Computed values

DD-r2SCANH run on Mg₂Pb₃S₃Se₂ [Cm], neutral point defect V_{S} (site 1 of 3), 30 atoms per supercell finished: calculated largest eigenvalue gap in the neighborhood of the Fermi level = 0.825 eV, calculated E_LUMO − E_HOMO = 0.825 eV
DFT (r2SCAN) run on CsCr₅S₈ [C2/m] (remark: not the ground state) finished: calculated largest eigenvalue gap in the neighborhood of the Fermi level = 0.912 eV, calculated E_LUMO − E_HOMO = 0.912 eV
hybrid DFT (HSE06) run on Ba₂SrHf₂O₇ [I4/mmm], point defect Ca_{Ba}, 1 out of 4 finished: calculated largest eigenvalue gap in the neighborhood of the Fermi level = 5.230 eV, calculated E_LUMO − E_HOMO = 5.230 eV
evGW0@r2SCAN run on zinc aluminate spinel [Fd3̄m] finished: calculated largest eigenvalue gap in the neighborhood of the Fermi level = 7.180 eV, calculated E_LUMO − E_HOMO = 7.180 eV